Computed values

| crystal | space group | theory | remark | result |
|---|---|---|---|---|
| RhTiAs | F-43m, no. 216 | r2SCAN | signs depend on the cell's orientation | piezoelectric strain coefficient (d14) -5.7 pC/N |
| CaC6 | R-3m | r2SCAN + spin-orbit coupling | The undoped crystal's own electrons and holes change the coefficient by 10 μV/K or more up to 10²¹ per cm³ at 300 K, up to 10²¹ at 600 K and up to 10²¹ at 900 K, and the second set's often at heavier doping and lower temperature too. Those values, of which some even have their sign reversed, hang on the overlap, and on giving electrons and holes the same relaxation time. r2SCAN can close a real gap. HSE06 gives these bands no gap | undoped conductivity over relaxation time (a, 300 K) 990 ×10¹⁸ per Ω m s; undoped conductivity over relaxation time (a, 600 K) 990 ×10¹⁸ per Ω m s; undoped conductivity over relaxation time (a, 900 K) 980 ×10¹⁸ per Ω m s; undoped conductivity over relaxation time (c, 300 K) 240 ×10¹⁸ per Ω m s; undoped conductivity over relaxation time (c, 600 K) 240 ×10¹⁸ per Ω m s; undoped conductivity over relaxation time (c, 900 K) 240 ×10¹⁸ per Ω m s |